Simulation summary

rhombohedral LaAlO3 (R-3c), Sr on La's site, in its lowest form at each charge
functional: hybrid DFT (HSE06)
remark: rough, as the host's stress is far from linear; the supercell may bias an open shell's anisotropy; not checked against measurements
formation energy shift per percent of tensile biaxial (001) strain, q = +1, at E_F = E_V: -51 meV/%
lowest slope of formation energy vs. tensile strain among defect orientations, uniaxial stress along [100], charge +1, Fermi level at the valence band maximum: -35 meV/%
maximum strain derivative of the defect formation energy over orientations, uniaxial tension along [100], charge state +1, Fermi level at the VBM: 18 meV/%